Computed values

Calculations on Li-Ta co-doped wurtzite AlN with 4.17% Li and 4.17% Ta on the cation sites (stress-free, one Al<sub>44</sub>Li<sub>2</sub>Ta<sub>2</sub>N<sub>48</sub> SQS, most favourable unconstrained ferroelectric reversal path identified in a cell of 48 f.u.) with HSE06 on r2SCAN+rVV10 geometries yield a calculated band gap (at the transition state) of 3.55 eV. With HSE06 on r2SCAN+rVV10 geometries, we obtain for Hf<sub>0.5</sub>Zr<sub>0.5</sub>O<sub>2</sub>:Tb (Pca2₁, 6.25% cation-site substitution, 1.56% of O sites vacant for charge balance) (zero stress, single Hf<sub>15</sub>Zr<sub>15</sub>Tb<sub>2</sub>O<sub>63</sub> SQS, homogeneous polarization switching via Pbcm, O ions crossing the cation planes) (remark: 4f levels left out) a calculated band gap (at the transition state) of 4.88 eV. Calculations on antipolar Pbca-HfO<sub>2</sub> with 6.25% of the host cations replaced by neodymium and 1.56% of the oxygen sites left vacant to compensate (lattice-matched to the polar phase's (111) plane under +2% biaxial strain, own minimum-energy orientation, cation disorder from a single Hf<sub>30</sub>Nd<sub>2</sub>O<sub>63</sub> SQS) with HSE06 on r2SCAN+rVV10 geometries (remark: not checked against measurements; 4f levels left out) yield a calculated band gap (counting any defect levels) of 5.86 eV. Calculations on a bilayer of GaSe-type GaInS2 (S-In-Ga-S from the bottom) on GaSe in AbbA CaaC stacking (site letters run upward, cations lowercase and anions uppercase, layers constrained to equal in-plane lattice constants) with HSE06 on r2SCAN+rVV10 geometries (remark: not checked against measurements) yield a calculated band gap of 1.97 eV. Calculations on the ZrSSe-on-PtSe<sub>2</sub> bilayer, AbC AbC stacked, with the ZrSSe layer ordered Se-Zr-S upward (site letters run upward, cations lowercase and anions uppercase, layers constrained to equal in-plane lattice constants) with optB86b-vdW (remark: not checked against measurements) yield a calculated band gap of 0.31 eV. With DFT (PBEsol), we obtain for wurtzite ZnO doped with Na on 8.33% of cation sites and charge-compensated by vacancies on 4.17% of the O sites (fully relaxed Zn<sub>44</sub>Na<sub>4</sub>O<sub>46</sub> supercell, one special quasi-random structure) (remark: the same calculation in HSE06 missed its lab check) a calculated band gap (counting any defect levels) of 0.59 eV. With rev-vdW-DF2 with spin-orbit coupling, we obtain for an antiparallel two-layer stack with the lower GaS layer on AbbA sites and the upper MgCl<sub>2</sub> layer on CbA sites (site letters run upward, cations lowercase and anions uppercase, layers constrained to equal in-plane lattice constants) (remark: not checked against measurements) a calculated band gap of 2.38 eV. With r2SCAN+rVV10, we obtain for the 8-formula-unit perovskite BaZrO<sub>3</sub> cell containing 1 Bi and 1 Na in place of Ba atoms (cell relaxed to zero stress, most favorable configuration found, in space group Pm) (remark: not checked against measurements) a calculated band gap of 3.83 eV. Calculations on HfO<sub>2</sub>:Gd (Pca2₁, 6.25% cation-site substitution, 1.56% of O sites vacant for charge balance) (biaxially strained (-1%) (111) film, single Hf<sub>30</sub>Gd<sub>2</sub>O<sub>63</sub> SQS, coherent polarization reversal through the tetragonal structure) with HSE06 on r2SCAN+rVV10 geometries (remark: 4f levels left out) yield a calculated band gap (at the transition state) of 5.32 eV. Calculations on Be-Zr co-doped h-BN-like AlN (16.7% Be, 16.7% Zr of cation sites), constrained to be planar (fully relaxed Al<sub>32</sub>Be<sub>8</sub>Zr<sub>8</sub>N<sub>48</sub> supercell, one special quasi-random structure) with HSE06 on r2SCAN+rVV10 geometries (remark: this method missed its lab check) yield a calculated band gap (counting any defect levels) of 1.55 eV. Calculations on P21/c HfO<sub>2</sub> with 6.25% of the cations replaced by Mg and 6.25% by W (fully relaxed Hf<sub>28</sub>Mg<sub>2</sub>W<sub>2</sub>O<sub>64</sub> supercell, one special quasi-random structure) with DFT (LDA) (remark: not checked against measurements) yield a calculated band gap (counting any defect levels) of 2.43 eV. Calculations on tetragonal (P42/nmc) Hf0.5Zr0.5O2 with Y on 9.38% of the cation sites and V on 9.38% of the cation sites (stress-free, one quasi-random Hf13Zr13Y3V3O64 cell) with r2SCAN+rVV10 (remark: not checked against measurements) yield a calculated band gap (counting any defect levels) of 2.45 eV.